DFT results

Crystal	Symmetry	Case	Theory	Remark	Result
tetragonal Ag2CdGeTe4	I-42m	-	PET-OMAD-S (machine-learned potential)	-	C44 21.16 GPa; VRH Poisson's ratio 0.345; isotropic aggregate VP 3.302 km/s; aggregate shear-wave velocity VS 1.605 km/s; elastic-constant Debye temperature TD 170.2 K
trigonal VSn4Te10	P-3m1	-	BEEF-vdW	doubtful: it includes the strain energy of another functional's geometry	formation energy -0.1 eV per atom
trigonal NiPd2In3	P3m1	-	DFT (r2SCAN)	-	volume 18 A^3/atom
ZrTiIr6	Fm-3m	+0.8% uniaxial strain along [001]	DFT-PBEsol	-	volume 15 A^3/atom